DFT results

compound & symmetry & case & functional & remark & result \\
\hline
tetragonal Ba$_{2}$SrIn & P4mm, no. 99 & neutral vacant Sr site (VSr), relative to the pure elements, supercell of 32 atoms & PBEsol & - & E$_{f}$ 1.6 eV \\
Hf$_{2}$ZrSe$_{6}$ & - & neutral vacant Se site (VSe) (next to 2 Hf and 1 Zr) in a sheet, simulation box of 27 atoms & HSE06 & - & EA 4.6 eV \\
cubic BaSi$_{2}$(001) surface & P4$_{3}$32, no. 212 & 8.3 Å thin film & r2SCAN & - & vacuum work function 3.2 eV \\
trigonal Sc$_{5}$Sb$_{3}$S & P$\bar{3}$1m, no. 162 & Cl incorporated on the S sublattice (ClS), 1 of 6 replaced & r2SCAN & - & DOS near E$_{F}$ (about ±0.4 eV) 0.677 states/eV per atom \\
tetragonal TiNb$_{2}$Mo$_{3}$ & P4/mmm, no. 123 & Hf incorporated on the Nb sublattice (HfNb), 1 of 8 replaced & r2SCAN & - & cell length a 3.207 Å; lattice parameter c 9.599 Å; average of the 8 shortest interatomic distances from the doping site 2.813 Å; lattice volume change on a per-atom basis 0.664 % \\
tetragonal Nb$_{2}$Ru & I4/mmm, no. 139 & - & rMGGAC & - & DOS near E$_{F}$ (about ±0.2 eV) 0.787 states/eV per atom; avg. Fermi velocity v$_{F}$ 4.314 10⁵ m/s \\
orthorhombic RaPdO$_{2}$ & Cmcm, no. 63 & P incorporated on the O sublattice (PO), 1 of 16 replaced & HSE06 & - & substitutional energy 3.1 eV \\
orthorhombic GaNbO$_{4}$ & Pnc2, no. 30 & - & HSE06 & - & calculated band gap E$_{g}$ 4.8 eV \\
rhombohedral YScSb$_{2}$ & R$\bar{3}$m, no. 166 & - & PBEsol & - & DOS near E$_{F}$ (about ±0.4 eV) 0.189 states/eV per atom \\
rhombohedral SrIrZn$_{2}$(10$\bar{1}$0) surface & R$\bar{3}$m, no. 166 & 9.9 Å thin film & LDA & - & DOS near E$_{F}$ (about ±0.2 eV) 0.424 states/eV per atom \\
YRhPtSi2 & I-4m2 & neutral Si vacancy, 25-atom cell, from the pure elements & BEEF-vdW & doubtful: it includes the strain energy of another functional's geometry & E$_{f}$ 2.1 eV \\
tetragonal HfTiAuCu(110) surface & P4mm, no. 99 & 9.3 Å thin film & HISS & - & DOS near E$_{F}$ (about ±0.2 eV) 0.485 states/eV per atom \\